rhombohedral In$_{7}$N$_{2}$P$_{5}$ (space group R3m); hybrid DFT (HSE06); calculated electronic band gap: 0.00 eV
trigonal P$_{2}$Rh$_{2}$Sr (space group P3$_{2}$21); DFT-PBEsol; mean atomic volume: 18.0 Å3/atom